{"formula": "ThOSe (thorium oxide selenide)", "sg": "P4/nmm", "case": "neutral Se-site vacancy, 24-atom supercell, elemental reference states", "xc": "DFT-LDA", "remark": "doubtful: it includes the strain energy of another functional's geometry", "defect formation energy [eV]": 4.16}